{"formula": "strontium calcium iron oxide SrCaFe2O5", "sg": "P4/mmm", "xc": "r2SCAN", "density [g/cm^3]": 4.73, "E_coh per atom [eV atom⁻¹]": 5.34}
{"formula": "yttrium iron cobalt boride YFeCo3B", "sg": "P6/mmm", "xc": "r2SCAN", "density [g/cm^3]": 7.31, "E_coh per atom [eV atom⁻¹]": 5.11}
{"formula": "lithium titanium chloride Li3Ti3Cl14", "sg": "P1", "xc": "r2SCAN+rVV10", "density [g/cm^3]": 2.32, "ΔE vs. competing phases [meV atom⁻¹]": 31, "E_coh per atom [eV atom⁻¹]": 3.85}
{"formula": "Y2Te3 (yttrium sesquitelluride)", "sg": "C2/m", "xc": "r2SCAN+rVV10", "atomic volume [A^3/atom]": 35.0}
{"formula": "HLiO6Ta2", "sg": "P1", "xc": "r2SCAN+rVV10", "density [g/cm^3]": 7.36, "ΔE vs. competing phases [meV atom⁻¹]": 18, "E_coh per atom [eV atom⁻¹]": 6.51}
{"formula": "BiClLu2O4", "sg": "Cmcm", "xc": "PBE", "density [g/cm^3]": 8.53, "ΔE vs. competing phases [meV atom⁻¹]": 93, "E_coh per atom [eV atom⁻¹]": 5.68}
{"formula": "Y2Rh3Si", "sg": "R-3m", "case": "compare: mixture", "xc": "PBE against the same mixture", "PBE decomposition energy Ed (compound minus competing-phase mixture) [meV atom⁻¹]": 13}
{"formula": "MgNiTc2O6", "sg": "R3", "xc": "r2SCAN+U", "density [g/cm^3]": 5.90}
{"formula": "B2SiTa4V", "sg": "I4/mcm", "xc": "PBE", "enthalpy of formation [eV atom⁻¹]": -0.73}
{"formula": "CsPbBr3 (cesium lead tribromide)", "sg": "C2/m", "xc": "DD-RSH-CAM with spin-orbit coupling", "calculated band gap Eg [eV]": 4.45}
{"formula": "ordered HfCoSb0.5As0.5", "sg": "P-4m2", "xc": "r2SCAN", "magnetic moment [μB per atom]": 0.00}
{"formula": "MgPt2In intermetallic", "sg": "I4/mmm", "xc": "r2SCAN", "enthalpy of formation [eV atom⁻¹]": -0.75}
{"formula": "PdSe5Si2", "sg": "Amm2", "xc": "optB86b-vdW", "magnetic moment [μB per atom]": 0.00}
{"formula": "rubidium copper zinc sulfide RbCuZn3S4", "sg": "R3m", "xc": "HSEsol", "atomic volume [A^3/atom]": 20.2}
{"formula": "Ra2MgReO6", "sg": "Fm-3m", "xc": "r2SCAN", "atomic volume [A^3/atom]": 13.8}
{"formula": "monoclinic zirconium dioxide", "xc": "PBE", "shear modulus of elasticity [GPa]": 86, "elastic modulus (E) [GPa]": 223, "experimental value": "shear modulus 97 GPa (baddeleyite), Young's modulus 241 GPa (monoclinic)"}
{"formula": "ordered Hg0.5Cd0.5Te", "sg": "P2_12_12_1", "xc": "r2SCAN+rVV10", "density [g/cm^3]": 7.04, "ΔE vs. competing phases [meV atom⁻¹]": 38}
{"formula": "thorium uranium carbide Th4UC5", "sg": "I4/m", "xc": "r2SCAN", "atomic volume [A^3/atom]": 18.5}
{"formula": "yttrium palladium zinc silicide Y2Pd3ZnSi2", "sg": "P2_1", "xc": "r2SCAN", "bulk modulus K [GPa]": 121}
{"formula": "Na2S (sodium sulphide)", "sg": "P4_2/mmc", "xc": "r2SCAN", "density [g/cm^3]": 1.86, "ΔE vs. competing phases [meV atom⁻¹]": 382, "E_coh per atom [eV atom⁻¹]": 2.59, "experimental value": "Na2S (Fm-3m): cohesive energy 2.94 eV per atom (heats of formation); Na2S (cubic, Fm-3m): density 1.856 g/cm³ (287 K)"}
{"formula": "potassium niobium tungsten oxide KNbWO6", "sg": "P4_1", "xc": "r2SCAN", "atomic volume [A^3/atom]": 15.7}
{"formula": "vanadium palladium phosphide VPdP8", "sg": "P-31c", "xc": "r2SCAN", "bulk modulus K [GPa]": 104}
{"formula": "Y4Ir7Ga6 intermetallic", "sg": "Im-3m", "xc": "PBE", "atomic volume [A^3/atom]": 17.6}
{"formula": "CsCo2Cl5", "sg": "Cmmm", "xc": "r2SCAN+U+rVV10", "density [g/cm^3]": 3.88}
{"formula": "WNi6Be", "sg": "P4/mmm", "xc": "r2SCAN", "atomic volume [A^3/atom]": 10.7}
{"formula": "CsLuF4", "sg": "P63/mmc", "xc": "HSE06", "calculated smallest valence-to-conduction band separation at the same k-point [eV]": 8.64, "density [g/cm^3]": 5.89}
{"formula": "Li5Pd6In5 intermetallic", "sg": "Pmmm", "case": "non-spin-polarized", "xc": "r2SCAN+rVV10", "atomic volume [A^3/atom]": 16.3}
{"formula": "lanthanum yttrium manganese oxide LaYMn2O6", "sg": "Pmc2_1", "case": "double counting: following, kelvin: 600", "xc": "PBEsol+DMFT at 600 K", "magnetic-ion contribution to the states at the poorer edge of that gap [%]": 65}
{"formula": "Sr2Pd2Sn intermetallic", "sg": "Fdd2", "xc": "r2SCAN", "density [g/cm^3]": 6.49, "E_coh per atom [eV atom⁻¹]": 3.80, "DOS at EF [per eV per atom]": 0.09}
{"formula": "lanthanum copper magnesium telluride LaCuMgTe3", "sg": "Cmcm", "xc": "r2SCAN+rVV10", "calculated band gap Eg [eV]": 0.80}
{"formula": "BO4V2", "sg": "Pnma", "xc": "r2SCAN", "magnetic moment [μB per atom]": 0.01}
{"formula": "Rb4Na2Pd3H6", "sg": "I4/mmm", "xc": "r2SCAN", "density [g/cm^3]": 3.82, "ΔE vs. competing phases [meV atom⁻¹]": 44, "E_coh per atom [eV atom⁻¹]": 2.35}